Simulation summary

Within DFT (r2SCAN), a sheet of WSTe (remark: doubtful) is found to have an electron affinity of 3.08 eV. AgNi (Cmmm) was studied in DFT-PBEsol, where its density equals 10.24 g/cm³, its mean distance to the nearest neighbour equals 2.518 Å, its lattice constant a equals 5.608 Å, its lattice constant b equals 14.17 Å, its lattice constant c equals 2.720 Å and its mean distance from Ni to its 11 nearest neighbours equals 2.580 Å.